Task: estimate the DFT (PBEsol) result for a Mg-on-Ti substitution in trigonal TiRhAs (space group P31m) (1-in-9 replacement).
Answer: energy of substitution 1.14 eV

Q: What does HSE12 give for rhombohedral Li4BaBi2 (space group R-3m)?
A: The electron effective mass is 0.35 mₑ.